{"compound": "surface reaction Rh(CH₃)F₅(ads) + H(ads) → RhF₅(ads) + CH₄(ads) on Rh(111)", "method": "optB88-vdW//rev-vdW-DF2", "remark": "this method puts whole depositions too far uphill", "reaction energy at infinite separation of the adsorbed species [eV]": -0.56}
{"compound": "H-transfer step from adsorbed CH₂CH(CH)O to the Ir(211) surface, CH₂CH(CH)O* → CHCH(CH)O* + H*", "method": "RPBE//rev-vdW-DF2", "remark": "not checked against measurements", "reaction energy at infinite separation of the adsorbed species [eV]": -0.43}